Computed values

Q: What does r²SCAN+U+rVV10 shifted to the HSE06 gap give for CdFe2I8 [C2/m]?
A: The refractive index n along [010] at λ = 589 nm is 2.61, the 589 nm refractive index for polarization 28° off the c-axis is 2.94 and the refractive index n at 31° from [100] (λ = 589 nm) is 3.17.

Q: What does r²SCAN give for Tm2Ni3Si5 [Ibam]?
A: The Tm 5d PDOS per atom integrated over occupied states is 2.5, the centroid of the occupied Tm 5d PDOS (EF = 0) is -3.51 eV, the Ni 3d PDOS per atom integrated over occupied states is 8.9, the centroid of the occupied Ni 3d PDOS (EF = 0) is -2.96 eV, the Si 3p PDOS per atom integrated over occupied states is 2.9 and the centroid of the occupied Si 3p PDOS (EF = 0) is -4.46 eV.

Q: What does r²SCAN give for Ti2Rh3Pd3 [Pmmm]?
A: The Re εr at 633 nm wavelength is 5.1 and the imaginary permittivity ε″ at 633 nm is 44.

Q: What does r²SCAN give for VPd8In2 [C2/m]?
A: The volume is 15.7 Å³/atom.

Q: What does r²SCAN give for Nb4NiRh4 [I4/mmm]?
A: The Nb 4d partial density of states at the Fermi level per eV per Nb atom is 1.11, the Ni 3d partial density of states at the Fermi level per eV per Ni atom is 0.74 and the Rh 4d partial density of states at the Fermi level per eV per Rh atom is 0.82.

Q: What does r²SCAN+U give for Ca3Mn2Ge3O12 (calcium manganese germanium garnet) [I41/a]?
A: The dE_g/dP is 5.5 meV/GPa, the calculated band gap volume deformation potential is -0.74 eV, the calculated logarithmic volume derivative of the minimum direct bandgap is -0.80 eV, the volume scaling exponent of the magnetic moment is 0.19 and the bulk modulus is 135 GPa.

Q: What does r²SCAN+rVV10 give for Rb2SnBr5Cl [I4mm]?
A: The electron DOS effective mass is 0.36 m_e, the effective conduction band density of states (300 K) is 5.3e+18 cm^-3, the energy of the next conduction band above the lowest one is 3.66 eV, the effective hole mass is 1.4 m_e, the valence-band density-of-states effective mass is 2.8 m_e and the Nv at 300 K is 1.2e+20 cm^-3.

Q: What does r²SCAN+rVV10 shifted to the HSE06 gap give for Y2MgSe4 [Pnma]?
A: The refractive index in the long-wavelength limit is 2.38, the optical permittivity ε_opt is 5.65, the refractive index at 589 nm is 2.53, the long-wavelength refractive-index anisotropy is 0.022, the Δn at 589 nm is 0.039 and the constringence is 12.

Q: What does r²SCAN+rVV10 give for Ba5Cd2Sb5F [Cmcm]?
A: The interband absorption edge is 0.98 eV, the solar absorptance at zero transmittance is 64 %, the light transmittance τv of a 10 nm layer is 37 %, the spectral width of the hyperbolic regime is 0.00 eV and the mean imaginary dielectric constant ε₂ due to interband transitions at wavelengths of 800 to 2500 nm is 1.2.

Q: What does r²SCAN give for Cu2AgGa8 [C2/m]?
A: The shortest Cu–Ga distance is 2.43 Å and the shortest Cu–Ag distance is 2.61 Å.

Q: What does r²SCAN give for Ti3GeC [Pnma]?
A: The 450 nm reflectance is 45 %, the 550 nm reflectance is 46 %, the 633 nm reflectance is 48 % and the 650 nm reflectance is 47 %.

Task: estimate the r²SCAN result for Mg2Hg2OF6 [Fd-3m].
Answer: single-crystal elastic constant C11 164 GPa, single-crystal elastic constant C12 82.5 GPa and single-crystal elastic constant C44 38.0 GPa

Q: What does r²SCAN+rVV10 give for Rb4Na2BiSb [P-6m2]?
A: The electron DOS effective mass is 0.13 m_e, the effective conduction band density of states (300 K) is 1.2e+18 cm^-3, the energy of the next conduction band above the lowest one is 1.71 eV, the effective hole mass is 2.4 m_e, the valence-band density-of-states effective mass is 3.7 m_e and the Nv at 300 K is 1.8e+20 cm^-3.

Task: estimate the r²SCAN result for Hf3Pd2N [Cmmm].
Answer: shortest Hf–N distance 2.27 Å and shortest Hf–Pd distance 2.60 Å

Task: estimate the r²SCAN+rVV10 result for Cs2BaInBi2 [Pmc21].
Answer: absolute value of the nuclear quadrupole coupling constant of indium 114 MHz and In NQR frequency ν_NQR (highest line) 18.9 MHz

Task: estimate the r²SCAN result for In4Ge [C2/m].
Answer: In 5s partial density of states at the Fermi level per eV per In atom 0.12, In 5p partial density of states at the Fermi level per eV per In atom 0.24, Ge 4s partial density of states at the Fermi level per eV per Ge atom 0.069 and Ge 4p partial density of states at the Fermi level per eV per Ge atom 0.34

Task: estimate the r²SCAN result for Rb2CaV2O7 [P21/c].
Answer: volume 17.3 Å³/atom

Q: What does r²SCAN give for Ni2GaSeS2 [P1]?
A: The calculated Eg is 0.15 eV.

Task: estimate the r²SCAN result for Pd2CuGe [Cmcm].
Answer: plasma energy ħω_p 5.47 eV, r.m.s. Fermi speed 5.61 ×10⁵ m/s, interconnect figure of merit ρλ 10.6 ×10⁻¹⁶ Ω m², min. plasma freq. 5.30 eV, maximum Drude plasma frequency 5.73 eV and ρ0λ along the best axis 9.53 ×10⁻¹⁶ Ω m²

Task: estimate the HSE result for Tl2CuI2Cl2 [I4/mmm].
Answer: calculated Eg 0.13 eV

Task: estimate the r²SCAN result for Y2Au2Zn3 [C2/m].
Answer: N(EF) 0.45 per eV per atom

Q: What does r²SCAN give for Rh2CrGe [Fm-3m]?
A: The N(EF) is 0.48 per eV per atom.

Q: What does r²SCAN+rVV10 shifted to the HSE06 gap give for AgCdCl4 [P21/c]?
A: The calculated absorption onset relative to the band gap is 0.03 eV, the absorption threshold for vertical transitions at α = 10 μm⁻¹ is 1.67 eV, the α at 589 nm (direct transitions only) is 17 per μm and the photovoltaic efficiency limit of a 0.5 μm film from direct optical transitions is 29.1 %.

Task: estimate the r²SCAN result for B20 iron germanide.
Answer: main component Vzz of the EFG tensor at Fe -1.17 ×10²¹ V/m², quadrupole asymmetry parameter for iron 0.58, main component Vzz of the EFG tensor at Ge -7.68 ×10²¹ V/m², quadrupole asymmetry parameter for germanium 0.08, absolute value of the nuclear quadrupole coupling constant of germanium 36.4 MHz and Ge NQR frequency ν_NQR (highest line) 6.06 MHz

Task: estimate the r²SCAN result for Yb3Ni [Pnma].
Answer: main component Vzz of the EFG tensor at Ni 2.98 ×10²¹ V/m², quadrupole asymmetry parameter for nickel 0.93, absolute value of the nuclear quadrupole coupling constant of nickel 11.7 MHz and Ni NQR frequency ν_NQR (highest line) 6.63 MHz

Task: estimate the r²SCAN result for Ta3RuRh2 [P4/mmm].
Answer: ε2 at 0.5 eV excluding the intraband (Drude) term 85, ε2 at 0.75 eV excluding the intraband (Drude) term 38, ε2 at 1 eV excluding the intraband (Drude) term 21, ε2 at 1.25 eV excluding the intraband (Drude) term 17, ε2 at 1.5 eV excluding the intraband (Drude) term 19 and ε2 at 2 eV excluding the intraband (Drude) term 25

Q: What does r²SCAN give for Y2Ni3PdSi4 [P-4m2]?
A: The plasma energy ħω_p is 4.93 eV, the r.m.s. Fermi speed is 5.45 ×10⁵ m/s, the interconnect figure of merit ρλ is 11.4 ×10⁻¹⁶ Ω m², the min. plasma freq. is 4.14 eV, the maximum Drude plasma frequency is 5.29 eV and the ρ0λ along the best axis is 9.75 ×10⁻¹⁶ Ω m².

Task: estimate the r²SCAN result for Sc4GaC2Bi [P-6m2].
Answer: centroid of the occupied C 2p PDOS (EF = 0) -2.21 eV, Bi 6s PDOS per atom integrated over occupied states 1.8, centroid of the occupied Bi 6s PDOS (EF = 0) -11.42 eV, Bi 6p PDOS per atom integrated over occupied states 3.6 and centroid of the occupied Bi 6p PDOS (EF = 0) -3.23 eV

Q: What does r²SCAN+rVV10 give for ScNb6Cl18 [R-3]?
A: The avg. Bader vol. (Sc) is 9.8 Å^3, the avg. Bader vol. (Nb) is 13.6 Å^3 and the avg. Bader vol. (Cl) is 26.8 Å^3.

Q: What does r²SCAN give for Ti4GeSb7 [Pm]?
A: The plasma energy ħω_p is 2.03 eV, the r.m.s. Fermi speed is 2.97 ×10⁵ m/s, the interconnect figure of merit ρλ is 38.4 ×10⁻¹⁶ Ω m², the min. plasma freq. is 0.84 eV, the maximum Drude plasma frequency is 2.72 eV and the ρ0λ along the best axis is 22.2 ×10⁻¹⁶ Ω m².

Task: estimate the r²SCAN+U result for MnCr2IrO8 [Cmmm].
Answer: single-crystal elastic constant C11 535 GPa, single-crystal elastic constant C12 28.3 GPa, single-crystal elastic constant C13 150 GPa, single-crystal elastic constant C22 443 GPa, single-crystal elastic constant C23 168 GPa and single-crystal elastic constant C33 482 GPa

Task: estimate the r²SCAN shifted to the HSE06 gap result for Na2RuTeO6 [R3].
Answer: ordinary-ray index of refraction at a wavelength of 589 nm 2.82 and nc(589 nm) 1.94